Calculated properties

With GAM, we obtain for ScPt<sub>3</sub>Al<sub>2</sub> (10-10) (No. 194) (3.7 Å thick layer) a work function Φ of 4.25 eV.
Calculations on the (001) surface of NiAu (P4/nmm) (13.9 Å film) with r2SCAN yield a work function Φ of 4.92 eV.
Calculations on the (110) surface of Hf3MnIr2 (P4/mmm) (4.6 Å film) with HSE06 yield a work function Φ of 4.16 eV.
With AM05, we obtain for AuCrTe<sub>2</sub> (11-20) (No. 166) (5.9 Å thick layer) a work function Φ of 4.79 eV.
Calculations on RhCo<sub>3</sub>Pt<sub>2</sub> (10-10) (No. 164) (9.2 Å thick layer) with SOGGA yield a work function Φ of 4.95 eV.
Calculations on a (0001) thin film of Ru<sub>2</sub>Co<sub>5</sub> (≈14-Å-thick layer, film plane {111} in the underlying cubic frame, outermost Ru exchanged for Ir) with LDA yield a work function Φ of 5.78 eV.
With r2SCAN, we obtain for Ba<sub>2</sub>Cu<sub>6</sub>P<sub>3</sub> (10-10) (No. 189) (13.3 Å thick layer) a work function Φ of 2.45 eV.
With PBEsol, we obtain for MoCo<sub>3</sub> (1 0 0) (No. 59) (6.0 Å thick layer) a work function Φ of 5.04 eV.